Computed values

Formula & Method & Remark & Closest Cu contact distance at the base of the step [Å] & Bader partial charge at the base of the step [e] & Unsigned Hirshfeld atomic spin moment at the foot of the step [μ_B] \\
\hline
a single Cu adatom at a close-packed step, with Zn in every second site of its edge, of Cu(100) & r2SCAN+rVV10 & the added element's arrangement is assumed & 2.37 & -0.01 & 0.00 \\